InGaZnO4 (R3m) with B on 25% of the Zn sites (3.1×10²¹ cm⁻³), crystal with Ga and Zn in separate layers, periodic array of neutral dopants, at the undoped r2SCAN lattice, site symmetry m by DFT-r2SCAN (remark: not checked against measurements; the host is distorted throughout the cell; another form is close in energy, and other methods may prefer it) => average bond length around B 1.755 Å, length of the shortest bond to boron 1.406 Å, maximum B–ligand bond length 2.787 Å, distance of B from the ideal lattice position 0.59 Å, average distance from the original host atom to its nearest neighbors before substitution 1.987 Å, average linear lattice expansion if the cell were free to relax -0.191 %